Calculated properties

Compound  Space group  System  Functional  Result
Ti2SrSnO6  P4/mmm  -  MACE-MPA-0+D3(BJ) (machine-learned potential)  formation energy -2.9 eV per atom
HfSi5N8  Pm  +3.6% (001) biaxial strain, out-of-plane dimension fixed  HSE06@PBE  theoretical smallest direct gap 4.344 eV
MgCdZn2S4  P3m1  +3% uniaxial strain along [0001]  DFT (PBEsol)  mean transverse strain -0.850 %
Ni3CoSi8  P4/mmm  -  DFT (PBEsol)  volume 13 Å³ per atom